DFT results

With r2SCAN+rVV10, we obtain for the ligand transfer F* + SiHCl(CH3)2 → H* + SiFCl(CH3)2, which hands H to a top Hf atom (originally bonded to 5 F and 3 O) on fluorinated monoclinic HfO2(-111), with 18.3 F per nm² (1.31 nm² cell) (remark: the starting site has a lower form; the surface is metastable, as it has a lower form) a H-Hf separation at the saddle point (bond formed in the reaction) of 1.87 angstrom, a Si-F separation at the saddle point (bond formed in the reaction) of 1.76 angstrom, a r(Si-H) at the TS, bond broken of 1.89 angstrom, a r(F-Hf) at the TS, bond broken of 2.15 angstrom and a lower limit of the imaginary vibrational frequency at the transition state of 58 cm-1.